Mo(NH<sub>3</sub>)Cl* → MoCl* + NH<sub>3</sub>* on the Mo/N-terminated β-Mo<sub>2</sub>N(001) surface / rev-vdW-DF2 (remark: this method missed its lab check) / activation barrier from the adsorbed reactant 0.83 eV